Simulation summary

## NbSe2 (space group C2/m)
LDA results
theoretical band gap: 0.00 eV
observed: NbSe2 (2H, P63/mmc): band gap 0 eV (a metal, no gap)